First-principles data

Within r²SCAN+SOC, Ga2Ag2Mg2Se5I (Cc, No. 9) (far configuration) (remark: doubtful: it includes the strain energy of another functional's geometry) is found to have an interaction energy of the pair (negative for attraction) of -0.025 eV.

Within MACE-MPA-0 (machine-learned potential), Co4TiZr7 (Imma, No. 74) (far configuration) is found to have an interaction energy of the pair (negative for attraction) of 0.066 eV.

Within PET-MAD-S 1.6 (machine-learned potential), ZnHg7AsTe7 (Cm, No. 8) (far configuration) (remark: doubtful: the cell, or its vacuum, may be too small for this result) is found to have an interaction energy of the pair (negative for attraction) of 0.097 eV.

YHf5In8 (Cmmm) (close pair) was studied in DFT-HSE06 (remark: doubtful: it includes the strain energy of another functional's geometry), where its interaction energy of the pair (negative for attraction) equals -0.190 eV.

Fe25Al2 (R-3m, No. 166) (far configuration) was studied in HSE12s (remark: doubtful: it includes the strain energy of another functional's geometry), where its interaction energy of the pair (negative for attraction) equals 76.26 eV.

Within HISS, GaAl9Mn3 (Cc, No. 9) (far configuration) (remark: doubtful: it includes the strain energy of another functional's geometry) is found to have an interaction energy of the pair (negative for attraction) of 0.007 eV.

Within r²SCAN+rVV10, Cr15Sb (I41/amd, No. 141) (far configuration) (remark: doubtful: it includes the strain energy of another functional's geometry) is found to have an interaction energy of the pair (negative for attraction) of 0.425 eV.

Within HSE06+D3(BJ), Nb2Sn4S6Se5Cl (P3m1) (far pair) (remark: doubtful: it includes the strain energy of another functional's geometry) is found to have an interaction energy of the pair (negative for attraction) of -0.030 eV.

Within DFT-PBEsol, Ir8SiO15 (R3, No. 146) (dopants close together) (remark: doubtful) is found to have an interaction energy of the pair (negative for attraction) of 1.777 eV.

Within r²SCAN+D3(BJ), Bi3Sb3O3AsS5 (Cmm2) (middle pair) (remark: doubtful) is found to have an interaction energy of the pair (negative for attraction) of 1.183 eV.

Cu2As2ClF9 (P1) (middle pair) was studied in LDA+U (remark: not the ground state; doubtful: it includes the strain energy of another functional's geometry), where its interaction energy of the pair (negative for attraction) equals -0.275 eV.

Ga6CdN2P5 (C2, No. 5) (middle pair) was studied in r²SCAN+D3(BJ)-ATM (remark: doubtful: it includes the strain energy of another functional's geometry), where its interaction energy of the pair (negative for attraction) equals -0.174 eV.

Within TM, Li5PbNb2O8 (P2) (close pair) (remark: doubtful: it includes the strain energy of another functional's geometry) is found to have an interaction energy of the pair (negative for attraction) of -2.329 eV.

Within HISS, Rh25Zr2 (R-3m, No. 166) (far configuration) (remark: doubtful: it includes the strain energy of another functional's geometry) is found to have an interaction energy of the pair (negative for attraction) of 0.357 eV.

Al4Au7PtHf4 (Imm2, No. 44) (middle pair) was studied in r²SCAN-L (remark: doubtful: it includes the strain energy of another functional's geometry), where its interaction energy of the pair (negative for attraction) equals 0.152 eV.

Sn2In22Pd3Y6 (P1, No. 1) (dopants close together) was studied in DFT-HSE06 (remark: doubtful: it includes the strain energy of another functional's geometry), where its interaction energy of the pair (negative for attraction) equals 0.130 eV.